Computed values

r²SCAN+rVV10 gives BiAs2InSe2Te4 [Pm] (biaxial ε_∥ = +1.5%, (001) plane) a cell length a of 7.450 Å, a lattice parameter b of 4.155 Å, a lattice parameter c of 19.44 Å, a D_calc of 6.389 g cm⁻³, a mean NN distance of 2.785 Å and a minimum distance from Bi to its nearest neighbors of 2.939 Å. OFR2 predicts that TiCo2Al [P4/mmm] (at the lattice parameters of MnCo2Al) has a density of states N(E) averaged over approximately E_F ± 0.4 eV of 0.769 states/eV per atom. TM predicts that lithium niobate-type ZnGeO3 has a conduction-band effective mass of 0.23 m₀. HSE06 gives FeCo3Ni [P21/m] a total magnetic moment per atom of 1.90 μ_B/atom. rev-vdW-DF2 gives PtSnMoS6 [P3m1] a volume per atom of 19.8 A^3/atom. mTASK predicts that Lu3O4I [P4/mmm] has a conduction-band effective mass of 0.72 m₀. PET-MAD-S 1.6 (machine-learned potential) gives Li2MgI4 [Imma] a volume per atom of 30.3 A^3/atom. r2SCAN predicts that rhombohedral BiFeO3 (under +1.8% shear between [1-100] and [11-20]) has a total magnetic moment per atom of 0.00 μ_B/atom. Experimentally, BiFeO3 (perovskite) has a saturation moment per atom of 0.01 μB (in a saturating field, 5 K, weak ferromagnetism of canted antiferromagnet, epitaxial film, SQUID magnetometry).